Computed values

Crystal, Theory, Remark, Q ∥ [1-210] (incl. any defect formation) [eV], Q ∥ [10-1-4] (incl. any defect formation) [eV], Change in diffusion activation energy from bulk to boundary (direction of lowest activation energy) [eV], "Minimum Qgb plus segregation energy, relative to lattice diffusion [eV]"
N diffusion along the (20-21)[1-210] symmetric tilt grain boundary in hcp Ru, r²SCAN, this method missed its lab check, 0.95, 2.21, -0.05, -1.31